| compound | symmetry | functional | remark | ΔH<sub>mix</sub> relative to Y<sub>2</sub>Sc<sub>3</sub>N<sub>5</sub> (C2/m) and Ga<sub>2</sub>Sc<sub>3</sub>N<sub>5</sub> (C2/m) [meV per atom] |
|---|---|---|---|---|
| Sc<sub>3</sub>GaYN<sub>5</sub> | Cm, no. 8 | AM05 | doubtful: it includes the strain energy of another functional's geometry | 30.40 |